DFT results

formula; case; functional; remark; E_seg^FS, substitutional solute from bulk Al3Sc to the Al3Sc fracture surface (negative = bound) [eV]
Cu substituting for Al at the coincidence interface of Al3Sc(111) with two sheets of graphene; area per solute 0.87 nm², commensurate at 3:16 surface cells, twist angle of 30°, in-plane strains of 1.8% and 1.8% in the graphene; r2SCAN+rVV10; "not checked against measurements; an idealized interface, with no sites tried inside the graphene"; 0.48